Formula	Space group	Case	Theory	Remark	Result
tetragonal Ca4Sb2S	I-42d	(001) face	r2SCAN+rVV10	perhaps lowered by a distortion	γ_surf 0.8 J m⁻²
trigonal SnTi2O6	P-31m	-	a search for hops corrected in HSE06 (with a learned potential, which alone relaxed some or all structures)	here with no correction for the supercell's size	Em (Cu_i, lowest-barrier path, HSE06) 0.941 eV
GaAlN2	Pna21	-	r2SCAN+rVV10	-	volume per atom 11 Å³/atom
tetragonal Ga3Mn2	P4/m	-	r²SCAN	-	bulk modulus 90 GPa
tetragonal Ni5GeP	P4/mmm	(001) face, non-spin-polarized	r²SCAN	-	γ_surf 1.9 J m⁻²
monoclinic VNb8Pr7O32	C2	-	r²SCAN	4f moments left out; the magnetic order is undecided	maximum local magnetic moment 1.55 μB; net magnetization 0.04 T
monoclinic AlCd2CuSeS3	Cm	-	r²SCAN	-	formation energy per atom -0.8 eV/atom
SnC2O4	C2/c	-	a fit to the RPA's screening (on r2SCAN's bands)	-	range-separation parameter μ 1.32 Å⁻¹
(HNO3)(XeF2)	Pnma	-	PBEsol with ACBN0's U's	-	⟨U_p⟩ (ACBN0, most electronegative anion) 5.1 eV
tetragonal GaHf2Sb3	P-4m2	(001) face	r²SCAN	-	γ_surf 0.8 J m⁻²
ZnBeSi2N4	Pc	-	a search for surface states (r2SCAN)	may differ on a face or cut of like energy	theoretical total in-gap energy width of surface states 2.33 eV; theoretical in-gap extent of occupied surface states above the bulk VBM 0.81 eV; theoretical intrusion of empty surface bands into the bulk gap 1.52 eV
Mg2Cd2TeSe3	C2	(11-1) surface	r²SCAN	-	γ_surf 0.4 J m⁻²
monoclinic VNiO4	C2/c	-	r²SCAN	-	maximum local magnetic moment 0.89 μB; net magnetization 0.00 T; energy change from FM to the most stable non-FM ordering -2 meV per magnetic atom
triclinic Sn24TiGe7O40	P1	-	HSEsol	-	theoretical band gap 2.2 eV
Nb6FeRh	Pm-3	(211) surface	r2SCAN+rVV10	-	γ_surf 2.9 J m⁻²
AlHf2C MAX phase	P6_3/mmc	-	r²SCAN	-	formation energy per atom -0.8 eV/atom